Calculated properties

rVV10 run on C6H18Cr2N12 [R-3, No. 148], +1.6% uniaxial strain along [1-100], other dimensions held (remark: doubtful) finished: hole mass (harmonic mean over directions) = 6.693 m_e
rSCAN run on SrS [Pm-3m] finished: hole mass (harmonic mean over directions) = 0.449 m_e
DFT (PBEsol) run on CoCsS2 [R3m, No. 160] finished: hole mass (harmonic mean over directions) = 1.799 m_e, shear modulus (Hill average) = 42.07 GPa, Young's modulus (Hill average) = 105.8 GPa, elastic constant C11 = 145.4 GPa, elastic constant C12 = 49.91 GPa
rVV10 run on LuOBr [Pmmn], on the lattice of ScOBr finished: hole mass (harmonic mean over directions) = 0.675 m_e
LDA+U+SOC run on ZnAlNO [Pmc21] (remark: doubtful) finished: hole mass (harmonic mean over directions) = 1.174 m_e
rSCAN run on AuBa4Bi2Cu [P4/mmm, No. 123] finished: hole mass (harmonic mean over directions) = 0.155 m_e
AM05 run on H5InNa2 [P4/mmm, No. 123] finished: hole mass (harmonic mean over directions) = 0.737 m_e
DFT (PBEsol) run on AgBaLuS3 [Cmcm, No. 63], +0.5% biaxial strain in the (001) plane finished: hole mass (harmonic mean over directions) = 0.515 m_e
HSE06 hybrid DFT run on BaO8Se2Tl2 [R-3m, No. 166] (remark: doubtful: two programs disagree under PBEsol) finished: hole mass (harmonic mean over directions) = 2.717 m_e
DFT-LDA run on C4H4N6S2 [C2/c], at 8 GPa finished: hole mass (harmonic mean over directions) = 1.775 m_e
HSE06+D3(BJ) run on C10H6Cl2N2S2 [P-1, No. 2] (remark: doubtful) finished: hole mass (harmonic mean over directions) = 5.435 m_e
TASK run on TlInBiH [P3m1] finished: hole mass (harmonic mean over directions) = 0.295 m_e
rVV10 run on C26H18Se2 [P-1, No. 2], at 1 GPa (remark: doubtful: two programs disagree under rVV10) finished: hole mass (harmonic mean over directions) = 3.391 m_e
TASK run on Mg2P2Sr [I4/mmm, No. 139], on the lattice of BaMg2P2 finished: hole mass (harmonic mean over directions) = 0.544 m_e
SG4 run on C12H14N4O6Zn [P-1, No. 2], at 1 GPa (remark: doubtful) finished: hole mass (harmonic mean over directions) = 2.614 m_e
r2SCAN meta-GGA run on Cu2Te3Zr [Imm2, No. 44] finished: hole mass (harmonic mean over directions) = 0.454 m_e
DFT (PBEsol) run on orthorhombic inverse perovskite OSiSr3, +2.25% shear strain between [010] and [001] (remark: doubtful: the gap is so narrow that the bands may be inverted) finished: hole mass (harmonic mean over directions) = 0.169 m_e
r2SCAN+D4 run on C4H12Si [Pnma, No. 62] finished: hole mass (harmonic mean over directions) = 2.237 m_e
LDA (VWN) run on Na9PTe3 [Pm-3m] (remark: doubtful) finished: hole mass (harmonic mean over directions) = 1.011 m_e
r2SCAN meta-GGA run on AgO3Se [P21/m, No. 11] (remark: doubtful) finished: hole mass (harmonic mean over directions) = 3.268 m_e
TASK run on BrClFH3Sn [Pnma, No. 62] finished: hole mass (harmonic mean over directions) = 3.401 m_e
rSCAN run on AuCs4O2RbS [P4/mmm, No. 123] (remark: doubtful) finished: hole mass (harmonic mean over directions) = 1.780 m_e
DFT (PBEsol) run on Al4In2PSb5 [Cm, No. 8] finished: hole mass (harmonic mean over directions) = 0.122 m_e
r2SCAN meta-GGA run on HfO9Pb3Ti2 [Pm, No. 6] (remark: doubtful) finished: hole mass (harmonic mean over directions) = 0.541 m_e
r2SCAN meta-GGA run on Al2S3 [I41md, No. 109] finished: hole mass (harmonic mean over directions) = 0.867 m_e, shear modulus (Hill average) = 22.26 GPa, Young's modulus (Hill average) = 55.03 GPa, elastic constant C11 = 88.14 GPa, elastic constant C12 = 12.17 GPa
rev-vdW-DF2 run on CdMgO4Pb2 [Pmm2, No. 25], on the lattice of MgCdSn2O4 finished: hole mass (harmonic mean over directions) = 0.804 m_e, median energy of the optical transitions = 3.692 eV
r2SCAN+D4 run on HgMg2S5Zn2 [I-4m2, No. 119] finished: hole mass (harmonic mean over directions) = 0.635 m_e
r2SCAN meta-GGA run on O2Ti [P6222, No. 180] (remark: doubtful) finished: hole mass (harmonic mean over directions) = 1.741 m_e [measured: O2Ti (anatase, I41/amd): hole mass 0.8 m_e]
r2SCAN+D3(BJ) run on C10H10Br2O2 [Cc, No. 9] finished: hole mass (harmonic mean over directions) = 3.057 m_e
r2SCAN+D3(BJ) run on C10H10O4S2 [P-1, No. 2] finished: hole mass (harmonic mean over directions) = 1.523 m_e
HSE06 hybrid DFT run on ilmenite-type CdO3Sn (remark: doubtful) finished: hole mass (harmonic mean over directions) = 2.566 m_e
DFT (PBEsol) run on CaZn2S3 [C2/m] finished: hole mass (harmonic mean over directions) = 0.503 m_e, shear modulus (Hill average) = 29.67 GPa, Young's modulus (Hill average) = 79.10 GPa, Poisson's ratio (Hill average) = 0.333, longitudinal speed of sound in a polycrystal = 5.360 km/s